Task: estimate the transition-state theory on optB88-vdW//r2SCAN+rVV10 result for the reaction O-H* + WCl5 → O-WCl4* + HCl at a full inhibitor layer of (dimethylamino)trimethylsilane (bound by SiMe3(NMe2) + H* → SiC3H9* + C2H7N; 2.8 per nm²) on amorphous SiO2 with 4.1 OH/nm² (in-plane cell area 1.45 nm², pressure of the gas 10 Pa) (remark: not checked against measurements; one patch of a glass that a learned potential made; the slab has a lower form; with estimated vibrations).
Answer: log10 of the rate constant from the adsorbed state in s⁻¹ at 400 °C -3.8